PBEsol+DMFT run on Ta2NbW3 (Cmmm) finished: highest long-lived on-site d-electron moment in the paramagnetic (PM) phase = 0.044 μB, highest instantaneous on-site magnetic moment of the d electrons = 1.701 μB, mass enhancement factor = 1.010
r²SCAN run on Al2CuTi(11-20) slab (R-3m, rhombohedral), 5.6-Å-thick slab finished: work function Φ = 3.9 eV
r²SCAN run on La2Sc2Sb2P (I4/mmm), (100) surface, 9.6 Å film finished: D(E) averaged from about 0.2 eV below to about 0.2 eV above EF = 1.129 states/eV per atom
r²SCAN run on InRu2Ta (P4/mmm, tetragonal) finished: unit cell dimension a = 3.182 Å, cell parameter along the c axis = 6.354 Å, density = 12.85 g/cm³, mean nearest-neighbour distance = 2.725 Å, min. internuclear distance = 2.695 Å
r²SCAN run on AuLiH2(11-20) slab (R-3m, rhombohedral), 14.1-Å-thick slab finished: VBM depth below vacuum = 4.9 eV
r²SCAN run on Ba2GeAs2 (P21/c), Si substituting for As (site 2 of 2), 1 in 16 finished: total spin magnetic moment of the cell = 1 μB, maximum atom-resolved spin moment = 0.151 μB
r2SCAN+rVV10 run on BiAu2BaSb (P4/nmm, tetragonal) (remark: doubtful: it includes the strain energy of another functional's geometry) finished: ΔEf = -0.6 eV atom⁻¹
r²SCAN run on InMg2Ca8(0 1 0) slab (Imm2, orthorhombic), 8.8-Å-thick slab finished: D(E) averaged from about 0.2 eV below to about 0.2 eV above EF = 0.825 states/eV per atom
PBEsol run on Te(0 0 1) slab (Pm-3m, cubic), 9.5-Å-thick slab finished: specific surface energy = 0.2 J/m^2
HSEsol run on Ca4GeS5, (100) film, about 9 Å thick (on the ordered crystal's own axes) finished: calculated band gap = 2.9 eV
PBEsol run on Hf8CN7 (P2/m), neutral N vacancy (site 1 of 5), 32-atom cell finished: D(E) averaged from about 0.4 eV below to about 0.4 eV above EF = 0.251 states/eV per atom
r²SCAN run on MgRu6As4 (P-6m2), Pt substituting for Ru (4-fold site), 1 in 18 finished: unit cell dimension a = 7.219 Å, cell parameter along the c axis = 3.690 Å, average bond length at the dopant site (4 nearest neighbors) = 2.541 Å, lattice volume change on a per-atom basis = 0.521 %
HSE06 run on Mn2La2CGe2(0 1 0) slab (C2/m, monoclinic), 6.1-Å-thick slab (remark: doubtful) finished: work function Φ = 3.5 eV
PBEsol run on SnZn2As3 (Cc, monoclinic), neutral vacancy on the Zn sublattice (site 1 of 2), pure-element reservoirs, 36-atom supercell finished: energy of formation = 0.8 eV
PBEsol run on Mo7Ag (P4/mmm), neutral Ag vacancy, 32-atom cell, Mo-rich finished: energy of formation = 3.3 eV
HISS+SOC run on CaKBrI2(0 1 0) slab (P2_1/m, monoclinic), 9.2-Å-thick slab finished: electron affinity = 2.0 eV